We ran DFT (PBE) on Ag4InGe (space group P-6m2) and found that its energy of formation is 0.08 eV per atom. We ran DFT (PBEsol) on double perovskite Sr2AlTaO6 (space group Fm-3m) (remark: doubtful: it includes the strain energy of another functional's geometry) and found that its energy of formation is -3.14 eV per atom. When monoclinic CuMg5O6 (space group P2/m, No. 10) is calculated with DFT (PBE), the energy of formation is -2.32 eV per atom. When cubic Au7Pt (space group Fm-3m, No. 225) is calculated with DFT (r2SCAN), the energy of formation is 0.00 eV per atom. When 3R-MoSSe (space group R3m) is calculated with optB88-vdW (remark: doubtful: it includes the strain energy of another functional's geometry), the energy of formation is -0.85 eV per atom. When cubic C3GePb4 (space group P-43m, No. 215) is calculated with DFT (PBE), the energy of formation is 1.27 eV per atom. We ran DFT (PBE) on monoclinic Al2As3Ga (space group Cc, No. 9) (remark: doubtful: it includes the strain energy of another functional's geometry) and found that its energy of formation is -0.43 eV per atom. We ran rVV10 on monoclinic HfSi4TiZr2 (space group Pm, No. 6) (remark: doubtful: it includes the strain energy of another functional's geometry) and found that its energy of formation is -0.73 eV per atom. We ran DFT (r2SCAN) on beta-molybdenum diboride (remark: doubtful: it includes the strain energy of another functional's geometry) and found that its energy of formation is -0.45 eV per atom. In the lab, MoB2 (hexagonal, P6/mmm) shows a formation enthalpy of -96.2 kJ/mol (298 K). We ran SevenNet-l3i5 (machine-learned potential) on orthorhombic cupric sulfate (CuSO4) (space group Pmn21, No. 31) and found that its energy of formation is -0.99 eV per atom. In experiments on CuSO4 (Pnma), the formation enthalpy is -769.86 kJ/mol, or -1.3298 eV/atom (298 K). When Li2TaNbN2Cl2 (space group P-6m2) is calculated with r²SCAN+D3(BJ)+SOC (remark: doubtful: it includes the strain energy of another functional's geometry), the energy of formation is -1.07 eV per atom. When monoclinic S5Se3Sn4 (space group Pm, No. 6) (Pm configuration, 54% heteroatomic pairs) is calculated with r²SCAN+D3(BJ), the energy of formation is -0.52 eV per atom.